DFT results

* In6AlSb7 (space group P1, #1), neutral vacant antimony site (site 1 of 7), 28-atom simulation cell: PBEsol average nearest-neighbor outward relaxation at the defect site -0.299 Å, maximum atomic displacement in the host lattice 1.050 Å
* MnPd3Ga2 (space group P4/mmm, #123), neutral manganese on the gallium site, 24-atom simulation cell: r2SCAN average nearest-neighbor outward relaxation at the defect site 0.021 Å, maximum atomic displacement in the host lattice 0.062 Å